Calculated properties

formula  symmetry  case  functional  calculated bandgap [eV]
La3GeS2  #164  (11-20)-oriented surface, slab thickness = 8.5 Å  SOGGA  0.00